First-principles data

Formula & Symmetry & Case & Method & Remark & Result \\
\hline
Sr4CaTe5 & I4/mmm & (110) surface, 13.1 Å film & DFT (LDA) & - & ionization potential 4.6 eV \\
CoPt2Cu & P4/mmm & (110) surface, 5.7 Å film & PET-OMat-S (machine-learned potential) & - & surface energy 2.0 J/m² \\
RbAmO2F2 & R-3m & - & DFT-PBEsol & - & lowest optical phonon at the zone centre (negative if imaginary) 85.78 cm⁻¹ \\
MoTe8TiW2 & P-6m2, no. 187 & neutral native Te interstitial, 36 atoms per supercell, pure elements as reference & r2SCAN+rVV10+SOC & doubtful: it includes the strain energy of another functional's geometry & defect formation energy 1.8 eV \\
calcium thiosilicate & Ama2, no. 40 & neutral O interstitial, 28-atom supercell & B1WC & - & calculated widest gap near the Fermi level 3.796 eV; calculated gap between filled and empty levels 3.796 eV \\
LaPRh & I41md, no. 109 & (110) face, slab thickness = 4.3 Å & DFT-HSE06 & doubtful: it includes the strain energy of another functional's geometry & surface energy 1.1 J/m² \\
ilmenite-type magnesium metagermanate & - & Au-for-Ge substitution, 1 of 14 replaced & DFT-r2SCAN & - & lattice constant a 4.973 Å; lattice constant c 13.76 Å; mean distance from the doped site to its 6 nearest neighbours 2.069 Å; change in volume per atom 1.297 % \\
InNb5 & P4/mmm, no. 123 & neutral Nb monovacancy (next to 14 Nb), 24-atom cell, In-rich growth conditions & DFT-r2SCAN & - & defect formation energy 4.0 eV \\